First-principles data

| Formula | Space group | System | Method | Density of states within about 0.2 eV of the Fermi level [states/eV per atom] | Mean Fermi velocity [10⁵ m/s] | Spin polarisation near the Fermi level [%] | Largest spin moment on one atom [μB] | measured |
|---|---|---|---|---|---|---|---|---|
| MnN | P63mc | +1% biaxial strain in the (0001) plane | r2SCAN | 0.540 | 4.085 | 4.69 | 2.243 | unstrained MnN (θ, tetragonally distorted rocksalt, I4/mmm): ordered moment 3.3 μB (for Mn, 298 K, neutron powder diffraction) |